r²SCAN gives Au4As5P (space group Cm) an energy of mixing from Au2P3 and Au2As3 in the C2/m structure of 33.34 meV/atom.